Simulation summary

Calculations on fluorine at the coincidence-lattice interface of aluminum (111) with the titanium-terminated (111) face of TiN (solute on the most compressed Al site, one per 0.90 nm², 13:12 cell match, 16.1° rotation, TiN strain -1.7% and -1.7%) with r²SCAN (remark: not checked against measurements; an idealized interface, with no sites tried inside the TiN; the solute relaxes over 1 Å off that site) yield a segregation energy from its most stable form, off the lattice sites beside an empty Al site, in bulk Al (negative if bound) of -0.30 eV.